First-principles data

[PBEsol] Mg5Si3(102) surface (space group I4/mcm): γ_surf = 0.82 J/m^2
[r²SCAN] HfBeGe(11-24) surface (space group P6_3/mmc): γ_surf = 1.85 J/m^2
[r²SCAN] Sc7Ti4N12(011) surface (space group P-1): γ_surf = 1.62 J/m^2
[r²SCAN] PtSiS(001) surface (space group Pbca): γ_surf = 0.59 J/m^2
[r²SCAN] Pd16S7(111) surface (space group I-43m): γ_surf = 1.07 J/m^2
[r²SCAN] Zr2BAs(10-11) surface (space group P6_3/mmc): γ_surf = 1.86 J/m^2
[r²SCAN] CaLaAgSe2S (space group Cmcm), (011) surface: γ_surf = 0.52 J/m^2
[r²SCAN] CaAl3(01-12) surface (space group R-3m): γ_surf = 0.85 J/m^2
[r²SCAN] WTc3(212) surface (space group P4_2/mmc): γ_surf = 2.98 J/m^2
[PBEsol] Ti2NbN4 (space group Cmmm), (010) surface: γ_surf = 0.96 J/m^2
[r2SCAN+rVV10] Al2Ge7Se(118) surface (space group I-4m2): γ_surf = 1.07 J/m^2
[r²SCAN] BiMg2GaO6(10-17) surface (space group R3) (remark: may be polar): γ_surf = 1.37 J/m^2
[r²SCAN] DyNiSb2(201) surface (space group P4/nmm), treated as non-magnetic: γ_surf = 0.84 J/m^2
[r²SCAN] BeB2S4(103) surface (space group I-4) (remark: may be polar): γ_surf = 0.55 J/m^2
[r²SCAN] melilite-type Y2Be2SiO7(111) surface (remark: may be polar): γ_surf = 1.64 J/m^2
[r²SCAN] Cs6ZnTl6Ge6(10-11) surface (space group R-3m): γ_surf = 0.18 J/m^2
[LDA] ErHg2Cd(111) surface (space group Fm-3m): γ_surf = 1.11 J/m^2
[r²SCAN] SrLaCeN3(11-20) surface (space group P3m1): γ_surf = 1.20 J/m^2
[r²SCAN] Sr2CaTi3Pd6Sb6(0001) surface (space group P3m1): γ_surf = 0.91 J/m^2
[r²SCAN] TaC (space group P63/mmc), (10-11) surface: γ_surf = 2.56 J/m^2; vs expt.: TaC (phase not stated): mean surface energy 1.29 J/m² (1373 K)
[r²SCAN] NiTe (space group R3m), (41-50) surface, no spin: γ_surf = 0.52 J/m^2
[r²SCAN] Rb2GaAlSn4(011) surface (space group P2_1): γ_surf = 0.36 J/m^2
[r2SCAN+rVV10] Cs2BeGeTe4(001) surface (space group Cc): γ_surf = 0.22 J/m^2
[r²SCAN] ordered Zr0.75Ti0.25N(31-1) surface (space group C2/m): γ_surf = 1.52 J/m^2